Computed values

With PBE+D3(BJ), we obtain for a nanosheet of ordered MoSe1.5Te0.5 (Cm, monoclinic) (layer count 1) a ΔH_f of -0.46 eV/atom.
Calculations on a nanosheet of Br1 I1 Nb1 O1 (C2, monoclinic) (layer count 1) with PBE+D2 yield a calculated bandgap of 0.80 eV.
Calculations on CaCl2-type TiO2 (Pnnm) (under -1.2% of biaxial strain in the (100) plane) with GFN1-xTB (tight binding) yield a calculated max. energy gap near E_F of 1.389 eV and a calculated HOMO-LUMO gap of 1.389 eV. Measurements on unstrained TiO2 (phase not stated) find a band gap of 3.2 eV (bulk).
Calculations on the (100) surface of Ga4AlPAs4 (Imm2) (6.0 Å film) with r2SCAN meta-GGA yield an electron affinity (EA) of 4.83 eV.
With vdW-DF-cx, we obtain for the (001) surface plane of Al4 Ni3 (C2/m, monoclinic) (4.5 Å thin film) a surface energy per unit area of 1.89 J/m^2.
Calculations on ordered In0.75Ga0.25Te0.25Se0.75 (Cm, monoclinic) with HSE06@PBE yield a calculated bandgap of 0.85 eV.
Calculations on the (100) surface plane of orthorhombic ZnSb (9.4 Å thin film) with HSE06@PBE yield a calculated lowest direct bandgap of 1.415 eV.
Calculations on a nanosheet of ordered GeS0.5Se0.5 (P2_1/m, monoclinic) (4-layer-thick film) with DFT-LDA (remark: doubtful) yield an electron effective mass m* of 0.40 m₀.
With HSE03, we obtain for the (10-10) surface plane of wurtzite AlAs (P6_3mc, hexagonal) (17.4 Å thin film) an ionization potential (IP) of 5.67 eV. Measurements on AlAs (F-43m) find an ionisation energy of 6 eV.
Calculations on Sn3S4Se2 (P3m1) with PBE+D3(BJ) yield a cell parameter a of 3.720 Å, a cell length c of 17.58 Å, a crystal density of 5.061 g cm⁻³, a nearest-neighbor distance averaged over all atoms of 2.619 Å and a mean separation ⟨d⟩ between selenium and its 3 closest neighbors of 2.690 Å.
With r2SCAN meta-GGA, we obtain for C1 Hf1 N2 Ti2 (I4/mmm, tetragonal) an electronic DOS in a window of about ±0.4 eV centered on the Fermi energy of 0.355 states/eV per atom.
Calculations on the (110) surface plane of C1 N2 Ti2 Zr1 (I4mm, tetragonal) (6.5 Å thin film) with r2SCAN meta-GGA (remark: doubtful) yield an electronic DOS in a window of about ±0.2 eV centered on the Fermi energy of 0.285 states/eV per atom.
With DFT (PBE), we obtain for GeC3Si4O16 (C2) a mixing energy relative to GeSiO4 and CSiO4 in the C2221 structure of 14.39 meV atom⁻¹.
With r2SCAN meta-GGA, we obtain for an Ag-for-Cd substitution (AgCd) in Cd1 Cl1 H1 O1 (P6_3mc, hexagonal) (1 of 8 replaced) (remark: doubtful: it includes the strain energy of another functional's geometry) a substitution energy E_sub of 3.05 eV.
Calculations on AgAsS2 (R-3) with DFT (PBEsol) yield a cell parameter a of 13.74 Å and a cell length c of 9.019 Å. As measured, it has a = 13.967, c = 9.135 Å (trechmannite, synthetic, hexagonal axes).
With DFT (PBE), we obtain for Ir substituting for Rh in B2 YRh (Pm-3m) (12.5% Ir) (remark: doubtful: the k-mesh, or the interpolation on it, may be too coarse) an electronic DOS in a window of about ±0.4 eV centered on the Fermi energy of 0.473 states/eV per atom.
Calculations on Se1 Te1 W1 (P-6m2, hexagonal) with PBE+D3(BJ) yield a cell parameter a of 3.385 Å and a cell length c of 13.28 Å.
Calculations on Sn substituting for P (site 2 of 2) in Al4P3As (Amm2) (1 in 18) with DFT (PBEsol) (remark: doubtful: the moment doesn't fit the electron count, so bands are partly filled on this k-mesh) yield a net spin magnetic moment per cell of 0.500 μ_B and a largest local spin magnetic moment μ_spin of 0.055 μ_B.
Calculations on a neutral K-on-Rb antisite in RbKH2 (R-3m) (28-atom cell, from the pure elements) with DFT-LDA (remark: doubtful: it includes the strain energy of another functional's geometry) yield an E_f of 0.01 eV.
Calculations on the (110) surface of AuIn2 (Fm-3m) (4.7 Å film) with DFT (PBE) yield a nearest-neighbor distance averaged over all atoms of 2.885 Å, a separation of the film's two opposite outermost atomic planes of 2.577 Å and a closest atom–atom distance of 2.885 Å.
Calculations on the (100) surface of WRuO4 (Cmmm) (13.5 Å film) with r2SCAN meta-GGA yield a work function of 5.77 eV.
Calculations on a W-for-Nb substitution (WNb) in ordered Ta0.5Nb0.5C (R-3m, rhombohedral) (1 of 7 replaced) with r2SCAN meta-GGA yield a substitution energy E_sub of 1.88 eV.
With DFT (PBEsol), we obtain for the (010) surface plane of Al1 B3 Ga2 N6 (Cm, monoclinic) (4.3 Å thin film) an electron affinity (EA) of 4.38 eV.
Calculations on an In-for-Si substitution (InSi) in ordered MgSi0.5Ge0.5O3 (R3, rhombohedral) (1 of 4 replaced) with r2SCAN meta-GGA yield a net spin magnetic moment per cell of 0.999 μ_B and a largest local spin magnetic moment μ_spin of 0.084 μ_B.
With SevenNet-l3i5 (machine-learned potential), we obtain for Cu1 Mn1 Zn2 (P4/mmm, tetragonal) a ΔH_f of -0.02 eV/atom.
Calculations on Sb2 Se3 (Pnma, orthorhombic) with r²SCAN+D3(BJ) (remark: doubtful) yield an electron effective mass m* of 0.55 m₀. Measurements on it find an electron mass of 2.2 m_e.
With DFT (PBEsol), we obtain for a neutral F vacancy (VF) (site 2 of 4) in As4 Cs1 F13 (I-4, tetragonal) (supercell of 36 atoms) a net spin magnetic moment per cell of 1 μ_B.
With HSE06 hybrid DFT, we obtain for the (100) surface of In2TeS (Pmn21) (4.2 Å film) (remark: doubtful) a calculated bandgap of 1.59 eV.
With DFT (PBEsol), we obtain for the (001) surface plane of fcc Pd (11.6 Å thin film) a work function of 5.23 eV. Experimentally, Pd (Fm-3m) has a work function of 4.96 eV (298 K, photoelectric).
Calculations on Mo4 Ta3 Ti1 (Cmm2, orthorhombic) with MACE-MPA-0 (machine-learned potential) yield a bulk modulus B of 227 GPa.
Calculations on a nanosheet of tetragonal SnO (3-layer-thick film) with PBE+D3(BJ) yield an ionization potential (IP) of 4.28 eV. Experimentally, SnO (P4/nmm) has an ionisation energy of 4.65 eV (film, p-type, measured in air, photoelectron spectroscopy in air).
Calculations on the (110) surface plane of ordered Ge0.5Si0.5O2 (C222_1, orthorhombic) (10.2 Å thin film) with DFT (PBE) yield a calculated bandgap of 3.92 eV.